- gaseous ZnMe(StBu), name: (tert-butanethiolato)(methyl)zinc: ωB97X-D3(BJ) zero-point energy 4.350 eV
- copper (Cu) (space group Fm-3m), self-supporting film (orientation (111), thickness 4.95 nm), 24 monolayers, 300 K, transport along [10-1]: r²SCAN (remark: not checked against measurements) ballistic conductance normalised to width 73.8 G₀/nm, G_ballistic/A 1.15 ×10¹⁵ S/m², specific ballistic conductance (G/A) divided by its bulk value 0.982, conductivity relative to bulk at the same constant relaxation time 0.928
- amorphous In-Ga-Zn oxide (In:Ga:Zn = 2:1:2), In atom (bonded to 6 O; 2.77 Å from the defect) at interstitial H (charge +1; as a hydroxyl; nearest metals In at 2.6 Å, Zn at 2.7 Å, In at 2.7 Å, In at 2.7 Å and In at 2.8 Å): r²SCAN (remark: such values missed their lab check, which had only other elements; a learned potential made the glass) ¹¹⁵In NQCC (C_Q) 190 MHz, quadrupolar asymmetry 0.84
- amorphous Al2O3 with 7.2 OH per nm², reaction O-[C4H12NSi]* + Hf(NMe2)4 → O-Hf(NMe2)3* + [C4H12NSi]NMe2 (Hf(NMe2)4 = tetrakis(dimethylamido)hafnium) at a full inhibitor layer of bis(dimethylamino)dimethylsilane (bound by SiMe2(NMe2)2 + H* → SiC4H12N* + C2H7N; 1.8 per nm²), 1.11 nm² cell, gas at 10 Pa: transition-state theory on HSE06-D3(BJ)//r2SCAN+rVV10 (remark: not checked against measurements; from a constrained structure, not a true saddle; one patch of a glass that a learned potential made; the slab has a lower form; with estimated vibrations) lg(k/s⁻¹) for the reaction starting from the adsorbed state, 250 °C -13.6